Simulation summary

Q: What does r²SCAN+rVV10 give for the reaction O-Hf(NEtMe)3* + HCOOH → O-Hf(NEtMe)2(O2CH)* + HNEtMe (co-reactant's ligand exchange; following O-H* + Hf(NEtMe)4 → O-Hf(NEtMe)3* + HNEtMe; the grafted Hf is bonded to one O and one OH of the surface) on hydroxylated (101) surface of α-cristobalite SiO2, 4.9 OH nm⁻², all single silanols (1.63 nm² supercell) (remark: not checked against measurements)?
A: The adsorption energy before reaction (negative if bound) is -0.79 eV and the reaction energy (from the separated reactants to the separated products, at the best site found) is -1.13 eV.